Relaxed structures from a DFT study of these cases:
- Fe on Ga's site with added H near the interface of amorphous HfO2 on amorphous InGaZnO4
- Fe on Ga's site near the interface of amorphous HfO2 on amorphous InGaZnO4

They can include metastable forms and reference structures, such as a clean host or a free molecule. Learned potentials proposed many of the starting structures, and made any amorphous part.

A periodic cell (FeGa19HHf40In20O160Zn20, charge -1, net moment 3 μB), relaxed in HSE06:
261
Lattice="11 0 0 0 11 0 0 0 26.3517" pbc="T T T"
O 7.89 1.085 0.046
O 6.018 8.411 0.108
In 1.697 9.33 0.233
O 4.329 5.722 0.333
O 5.167 0.096 0.457
O 3.402 8.271 0.612
Ga 0.824 4.296 0.724
O 10.347 5.559 0.794
In 9.581 2.078 0.933
Zn 5.198 2.033 1.034
O 0.197 7.92 1.132
O 7.644 9.79 1.495
O 7.175 5.402 1.641
Zn 6.913 7.442 1.59
In 4.839 9.541 1.778
O 0.717 10.261 1.849
In 1.868 1.025 1.927
O 0.67 2.762 1.938
In 9.672 9.478 1.87
O 1.798 5.311 2.006
Zn 7.258 0.581 2.103
In 3.618 6.561 2.099
Ga 8.994 5.477 2.15
O 3.615 2.157 2.254
O 8.733 7.411 2.276
O 6.585 2.385 2.389
Ga 0.662 6.752 2.504
O 9.222 3.645 2.594
O 9.239 0.84 2.673
O 5.281 7.73 2.776
O 3.19 10.421 2.758
Zn 6.264 4.195 2.951
Zn 3.076 3.805 3.07
O 2.025 7.789 3.117
O 4.59 5.015 3.33
O 5.833 10.777 3.387
O 10.429 5.893 3.593
Ga 1.672 9.584 3.555
Zn 4.229 0.868 3.704
In 0.099 3.81 3.76
Zn 8.205 2.421 3.87
O 10.192 9.204 3.923
O 1.188 0.504 4.092
O 7.584 5.861 4.522
In 8.982 7.52 4.5
In 10.155 0.262 4.589
O 1.955 3.904 4.638
In 5.633 6.939 4.702
Ga 6.751 10.233 4.861
O 6.821 3.221 5.034
O 7.122 8.482 4.963
O 10.141 2.569 5.122
O 3.56 6.556 5.138
O 8.131 0.513 5.202
O 3.727 1.472 5.435
O 2.055 9.338 5.408
In 3.586 4.56 5.854
Zn 5.372 2.212 6.026
Ga 7.23 4.75 5.961
In 1.977 0.478 6.098
Ga 2.907 7.89 6.149
O 5.646 5.57 6.446
O 9.82 7.419 6.441
O 5.96 10.954 6.374
O 10.917 10.66 6.496
O 4.621 8.384 6.786
Zn 0.279 8.726 6.764
Ga 10.609 2.95 6.869
Ga 7.72 0.852 7.02
O 0.08 4.659 7.337
O 1.673 7.368 7.382
O 8.315 4.833 7.458
Ga 9.79 5.978 7.53
Ga 4.782 10.064 7.488
O 0.964 1.829 7.553
O 6.524 2.186 7.628
O 9.199 2.056 7.721
Zn 5.417 6.928 7.832
O 3.071 10.697 7.765
O 3.081 4.279 7.969
O 8.463 10.502 8.033
Zn 1.641 5.632 8.23
In 10.377 0.34 8.475
Zn 2.168 2.647 8.779
O 0.57 9.49 8.829
O 6.98 7.356 8.898
In 7.868 3.298 8.961
O 5.658 10.381 9.067
Zn 5.615 1.314 9.214
O 10.303 6.559 9.278
In 7.661 9.192 9.341
Ga 2.344 9.92 9.303
O 4.494 6.179 9.387
O 4.055 2.386 9.509
Ga 4.299 4.303 9.57
O 3.665 8.748 9.786
Ga 10.993 8.197 10.039
O 6.189 4.282 10.053
O 2.017 5.734 10.163
O 7.144 1.805 10.272
O 9.947 0.771 10.462
O 9.174 3.86 10.47
Ga 3.168 7.146 10.548
O 2.136 0.191 10.559
O 1.52 2.808 10.646
In 6.356 6.327 10.586
O 9.385 8.793 10.607
Ga 9.646 5.61 10.736
Fe 5.003 9.767 10.93
O 1.461 8.111 11.148
O 6.991 9.688 11.241
In 3.252 1.738 11.402
In 8.13 0.475 11.473
O 3.665 4.194 11.541
Ga 1.687 4.433 11.47
Zn 0.495 0.404 11.552
O 8.184 6.316 11.572
Zn 6.496 3.069 11.81
O 10.955 5.088 11.93
O 4.655 6.877 11.892
O 5.197 1.631 12.178
In 9.739 3.154 12.403
In 8.798 8.581 12.622
O 4.409 9.665 12.714
O 0.077 9.887 12.717
Ga 4.434 5.28 12.799
O 7.958 2.132 12.929
Ga 1.051 8.358 13.007
H 5.033 1.524 13.119
O 10.963 1.666 13.14
O 6.136 4.56 13.116
O 2.782 1.024 13.328
O 10.454 7.379 13.345
O 1.578 3.993 13.402
Zn 5.585 8.362 13.382
O 8.402 10.597 13.353
O 2.038 6.748 13.468
Zn 7.77 5.819 13.57
O 7.291 7.689 13.657
O 9.436 4.581 13.953
Hf 0.293 5.647 14.052
Zn 10.389 10.907 14.129
Zn 3.353 10.316 14.166
Hf 1.613 2.228 14.354
O 4.175 5.483 14.617
O 1.891 8.919 14.745
Hf 7.68 1.002 14.794
O 5.835 2.314 15.109
O 4.728 8.174 15.197
Hf 5.642 4.288 15.335
Hf 2.988 7.141 15.262
O 7.309 5.286 15.54
O 0.873 0.383 15.586
O 9.212 0.044 15.692
O 8.716 2.482 15.774
O 3.098 2.692 15.774
O 0.398 2.928 15.814
O 1.692 5.591 15.843
O 10.261 6.074 15.816
O 6.32 10.907 15.802
Hf 9.11 4.44 16.132
O 3.761 10.654 16.064
Hf 4.646 1.348 16.523
Hf 5.675 9.171 16.7
Hf 1.196 9.714 16.747
Hf 10.322 1.386 16.752
O 7.383 8.195 16.933
O 2.297 7.864 17.102
O 10.71 8.286 17.117
Hf 1.846 3.465 17.337
O 5.402 4.387 17.294
Hf 0.556 6.428 17.394
O 10.816 4.331 17.589
O 4.954 7.488 17.841
O 8.235 4.769 17.901
O 10.512 10.649 17.913
O 5.879 1.558 18.075
Hf 6.647 6.229 18.12
Hf 8.957 8.863 18.102
O 3.474 2.384 18.25
O 1.031 1.928 18.305
O 2.283 10.295 18.269
O 9.308 2.034 18.373
O 2.055 5.214 18.515
O 5.098 9.97 18.56
O 7.942 10.498 18.645
Hf 3.492 8.559 19.003
Hf 5.223 3.315 19.148
O 8.054 7.285 19.156
Hf 9.762 3.874 19.276
O 10.544 6.153 19.258
Hf 2.527 0.896 19.61
Hf 9.578 0.485 19.685
O 5.745 5.42 19.662
O 1.614 7.836 19.673
Hf 6.264 0.291 19.777
O 9.918 8.925 19.966
O 6.813 2.632 20.203
O 4.522 1.32 20.349
Hf 1.328 5.817 20.334
O 8.558 4.877 20.472
O 0.47 0.246 20.561
O 0.402 4.052 20.632
O 4.206 7.673 20.648
O 2.936 10.007 20.582
O 9.644 2.295 20.787
O 4.143 3.881 20.763
Hf 9.212 6.778 20.828
O 8.042 0.247 20.997
Hf 0.73 9.184 21.018
O 2.233 2.048 21.305
O 5.95 9.942 21.451
Hf 4.623 5.775 21.57
O 0.106 7.04 21.708
Hf 7.568 3.626 21.783
Hf 0.351 2.285 21.863
O 2.498 5.967 21.937
O 7.898 7.849 21.875
O 6.452 5.255 22.246
Hf 4.128 9.27 22.234
Hf 4.106 2.373 22.284
Hf 7.848 9.801 22.413
O 10.054 9.586 22.535
O 2.022 8.726 22.562
O 4.007 0.274 22.822
O 8.865 5.531 22.819
O 6.146 2.495 22.885
O 5.032 7.421 23.059
O 4.094 4.316 23.171
O 8.726 2.854 23.275
O 0.567 0.837 23.421
Hf 1.489 6.99 23.41
O 0.398 3.423 23.505
Hf 7.229 6.722 23.543
O 8.488 0.09 24.029
O 7.198 8.771 24.113
O 3.223 2.149 24.267
Hf 9.645 4.432 24.361
Hf 10.38 10.414 24.362
O 0.059 6.042 24.534
O 3.939 9.308 24.466
O 6.103 0.331 24.561
Hf 7.3 2.014 24.572
O 2.913 6.372 24.644
O 5.872 5.877 24.846
Hf 4.108 0.275 24.856
O 0.602 8.639 24.88
Hf 1.164 2.06 24.98
Hf 3.92 4.351 25.133
O 8.499 6.392 25.19
Hf 4.553 7.442 25.257
O 8.127 3.677 25.531
O 5.471 3.086 25.753
Hf 10.152 7.273 25.844
Hf 7.26 10.039 25.783
O 10.799 0.76 25.899
O 10.673 3.288 25.905
O 9.29 9.234 25.879
O 2.186 3.703 25.972
O 2.368 0.397 26.107
Zn 6.708 4.794 26.238
